{"compound": "tetragonal tantalum trialuminide", "space_group": "#139", "system": "vacancy-O pair (V_Al–O_i), Al vacancy on the 4d site, D0_22 structure", "method": "LAK + defect scattering theory", "remark": "not checked against measurements; only the initial slope, as a whole at.% may add far less; spin-orbit coupling would change it", "residual resistivity in the dilute limit (averaged over directions) [μΩ cm per at.%]": 70.3}
{"compound": "RuSi", "space_group": "Pm-3m", "system": "dissolved Li, rich limits set by the pure elements or spontaneous vacancies, ignoring other compounds", "method": "RPBE on r2SCAN geometries", "remark": "the same calculation in r2SCAN missed its lab check; this route is in doubt", "equilibrium activation energy of diffusion by Ru vacancies, from its most stable site (Ru-rich) [eV]": 6.50, "equilibrium activation energy of diffusion by Ru vacancies, from its most stable site (Si-rich) [eV]": 5.09}
{"compound": "MoOCl3* → MoCl3* + O* on the Si-terminated Mo5Si3(110) surface", "method": "optB88-vdW//rev-vdW-DF2", "remark": "this method puts whole depositions too far uphill; a bond is so stretched that an adsorbate may be little more than its pieces", "reaction energy (each species adsorbed separately) [eV]": -1.19}
{"compound": "SiO2 film on the Si(110) substrate", "system": "O atom (bonded to 2 Si at 1.61 to 1.62 Å with an angle of 126°; 2.0 Å from the defect's centre; 5.3 Å into the amorphous SiO2 from the interface) at a Si dangling bond (backed by three O) with added F (charge 0; 4.6 Å into the amorphous SiO2 from the interface) in a stack", "method": "r2SCAN ΔSCF on HSE06 geometries", "remark": "atoms' shifts narrowly missed their lab check; one small model of the interface", "core-level O 1s binding-energy shift (relative to the mean line inside the amorphous SiO2 without the defect) [eV]": 0.12}
{"compound": "adsorbed SiH4 on Si-terminated NiSi2(111) carrying 13.0 pre-adsorbed Ni per nm²", "system": "supercell area of 1.15 nm²", "method": "RPBE//rev-vdW-DF2", "remark": "the same calculation in rev-vdW-DF2 missed its lab check on clean surfaces; it binds differently on the clean surface", "change in adsorption energy from the clean surface (positive if weaker) [eV]": -1.06}
{"compound": "a-In-Zn-O (cation ratio In:Zn = 2:1)", "system": "O atom (bonded to 2 In and 1 Zn at 1.88 to 2.09 Å), quenched, defect-free, sample ID 8", "method": "DFT (r2SCAN)", "remark": "such values missed their lab check; a learned potential made the glass", "quadrupole coupling C_Q of ¹⁷O [MHz]": 4.12, "field-gradient asymmetry η": 0.75}
{"compound": "O vacancy occupied by a single H atom in amorphous In-Hf-Zn-O (In:Hf:Zn = 3:1:2)", "system": "Fermi level at the conduction-band minimum, relative to ½O2 and ½H2", "method": "DD-PBE0", "remark": "a learned potential made the glass; not checked against measurements; some of its traps are shallow in r2SCAN, and may ionise in a larger cell; at some sites another trap is over 1 eV lower", "standard deviation over sites of the formation energy (charge -1) [eV]": 0.80}
{"compound": "diamond cubic elemental silicon", "system": "Pt-Bi pair (Pt_Si–Bi_Si), charge 0, spin 1/2, about Cs symmetry, nucleus: Si with 4 Si at 2.35 to 2.36 Å, 5.6 Å from the atom with the most spin", "method": "r2SCAN on HSE06 geometries", "remark": "the ground state is unsure", "net spin on the atom (in its Voronoi cell) [electrons]": 0.031}
{"compound": "(Ge)(O)(Si)Si dangling-bond center, with the DB on the central Si, near the SiO2/Si0.5Ge0.5(001) interface (Si0.5Ge0.5 coherently strained to Si)", "system": "0.7 Å into the Si0.5Ge0.5 from interface 2, total charge 0, reaction: Si• + HF → Si-F + H", "method": "r2SCAN+rVV10", "remark": "one path at one site in one model; the released atom ends up bonded, not free; an end point may not be fully relaxed; more than one step, with one saddle converged; not checked against measurements", "energy of the transition state relative to the neutral dangling bond alone and HF in the gas [eV]": 0.31}
{"compound": "pristine Cu(110)", "system": "ordered monolayer of the carboxylic acid C7H6O2 (R-COOH → RCOO* + ½ H2, R = phenyl), coverage 3.19 molecules nm⁻², 2 per surface cell", "method": "rev-vdW-DF2", "remark": "not checked against measurements; a thicker slab binds a little more weakly", "reaction energy per molecule (from the uncoated surface and the gas, negative if favourable) [eV]": -1.36, "reaction energy per area (from the uncoated surface and the gas, negative if favourable) [eV/nm²]": -4.3}
{"compound": "(0001)-oriented hexagonal La2O3 with a hydroxylated surface carrying 10.0 OH sites per nm²", "system": "Al atom (in AlCl2; bonded to 2 Cl, and to 2 O of the surface) of the adsorbed product of the step O-H* + AlCl3 → O-AlCl2* + HCl, adsorbed at an areal density of 0.83/nm²", "method": "r2SCAN on r2SCAN+rVV10 geometries", "remark": "one of several forms of this termination; the surface is metastable, as it has a lower form; the product may have lower forms", "Bader charge of Al (ground state) [e]": 2.43}
{"compound": "hexagonal Ta2AlC", "space_group": "#194", "system": "Ca diffusion by exchange with a vacancy, initial configuration Ca on Al site plus V(Al), ground-state pair has Ca shifted to the Ta site", "method": "optB86b-vdW on r2SCAN geometries", "remark": "the same calculation in r2SCAN missed its lab check; an upper bound; diffusion in real samples may be far faster", "activation energy of diffusion with equilibrium vacancies (against bulk Al) [eV]": 3.73}
{"compound": "IrSi", "space_group": "Pnma", "system": "Ca migration by the vacancy mechanism, on Si's site, paired with a vacancy of Si, axes b < a < c", "method": "optB86b-vdW on r2SCAN geometries", "remark": "not checked against measurements; may not be converged with the cell's size; the host rearranges differently round the pair and the lone vacancy", "solute-vacancy binding energy (positive if they attract) [eV]": 1.73}
{"compound": "a-In-Zn-O (cation ratio In:Zn = 1:3)", "system": "O atom (bonded to 1 In and 3 Zn; 3.80 Å from the defect) at an O vacancy (charge 0; the missing O was bonded to 3 In and 1 Zn; nearest metals In at 1.8 Å, In at 2.0 Å, Zn at 2.5 Å, In at 2.7 Å and In at 3.5 Å)", "method": "LAK on r2SCAN geometries", "remark": "such values missed their lab check; a learned potential made the glass; it may ionize in a larger cell", "quadrupole coupling C_Q of ¹⁷O [MHz]": 3.56}
{"compound": "elementary step CH3C(CH2)NH* → CH2C(CH2)NH* + H* at the Hf/N-terminated (100) surface of HfN", "method": "optB88-vdW//rev-vdW-DF2", "remark": "the same calculation in rev-vdW-DF2 missed its lab check", "activation barrier from the adsorbed reactant [eV]": 1.12}
{"compound": "a-In-Ga-O (cation ratio In:Ga = 1:1)", "system": "O atom (bonded to 2 In and 1 Ga; 2.60 Å from the defect) at an O vacancy holding two H (charge 0; as two H on metals; the missing O was bonded to 3 In and 1 Ga; nearest metals In at 1.9 Å, In at 2.1 Å, Ga at 2.4 Å, In at 2.5 Å and In at 3.9 Å)", "method": "HSE06 on r2SCAN geometries", "remark": "such values missed their lab check; a learned potential made the glass", "quadrupole coupling C_Q of ¹⁷O [MHz]": 4.97}
{"compound": "polar orthorhombic (Pca21) ZrO2 with Si on 3.12% of the cation sites and Sn on 3.12% of the cation sites", "system": "stress-free, one quasi-random Zr30SiSnO64 cell", "method": "hybrid DFT (HSE06)", "remark": "not checked against measurements", "calculated band gap (counting any defect levels) [eV]": 5.50}
{"compound": "anatase TiO2 with 1 Sb for Ti and 1 N for O in 16 formula units", "system": "lowest arrangement found, stress-free, space group Pm, the ideal anatase cell's axes a ≤ b, single domain at 0 K and fixed strain", "method": "DFT (PBEsol)", "remark": "the same calculation in r2SCAN+rVV10 missed its lab check", "permittivity between fields of ±1 MV/cm (along b)": 57.0, "polarization induced by 1 MV/cm (along b, in the stiffer sense) [μC/cm²]": 4.95, "energy density stored at 1 MV/cm (along b, in the stiffer sense) [J/cm³]": 2.46, "polarization induced by 1 MV/cm (along b, in the softer sense) [μC/cm²]": 4.97, "energy density stored at 1 MV/cm (along b, in the softer sense) [J/cm³]": 2.48}
{"compound": "InGaZnO4 (amorphous, quench rate = 3 K/ps)", "system": "O atom (bonded to 2 Ga and 2 Zn; 2.71 Å from the defect) at interstitial H (charge -1; as H on metal; nearest metals Zn at 1.6 Å, Ga at 1.7 Å, Zn at 3.0 Å, Ga at 3.2 Å and In at 3.3 Å)", "method": "DFT (r2SCAN)", "remark": "not checked against measurements; a learned potential made the glass; usually not the lowest form at this charge; without the cell's charged background, about 0.2 eV higher per unit of positive charge; with the core hole its sign may differ", "initial-state O 1s binding-energy shift (relative to its element's mean in the defect-free film) [eV]": 0.28, "initial-state O 1s binding-energy shift (relative to the same atom without the defect) [eV]": 0.15}
{"compound": "orthorhombic LuCu2", "space_group": "#74", "method": "hybrid DFT (HSE06)", "remark": "not checked against measurements", "Fermi surface area summed over both spins [Å⁻²]": 26.8, "mean Fermi velocity [×10⁵ m/s]": 7.15, "density of states at the Fermi level [states/(eV atom)]": 0.437}
{"compound": "α-quartz germanium(IV) oxide", "space_group": "#152", "system": "Y-for-Ge substitution (Y_Ge), charge 0, spin 1/2, about C1 symmetry, nucleus: Ge with 4 O at 1.73 to 1.74 Å, 4.43 Å from the atom with the most spin", "method": "DD-PBE0 on HSE06 geometries", "remark": "a lower, rearranged state exists", "quadrupole coupling eQVzz/h of ⁷³Ge [MHz]": 8.34, "net spin on the atom (in its Voronoi cell) [electrons]": 0.000}
{"compound": "gas-phase conversion of Ru(dmbd)(CO)2 into RuH(dmbd)F(CO)2 through oxidative addition of HF", "system": "dmbd: 2,3-dimethylbutadiene", "method": "PW6B95-D3(BJ)//ωB97X-D3(BJ)", "remark": "the same calculation in ωB97M-V missed its lab check on transition metals' reaction enthalpies", "reaction enthalpy at 298 K [kJ/mol]": -31.0}
{"compound": "a 6-layer stack of BN in Ab Bc Ca Ab Bc Ab stacking", "system": "sites lettered from the bottom, anions in capitals", "method": "optB86b-vdW", "remark": "not checked against measurements", "valence band maximum relative to the vacuum above [eV]": -5.570, "conduction band minimum relative to the vacuum above [eV]": -1.733}
{"compound": "SiC", "space_group": "P63mc", "system": "interstitial Li at the C core of the basal 90° Shockley partial, 4H polytype, Burgers vector 1/3⟨1-100⟩, line along ⟨11-20⟩, glide plane (0001), core structure: glide set, with the double-period reconstruction, one defect per 12.3 Å of line", "method": "DFT (r2SCAN)", "distance from Li to its nearest atom (in the bulk, charge +1) [Å]": 1.89, "Löwdin charge of Li (in the bulk, charge +1) [e]": 0.79}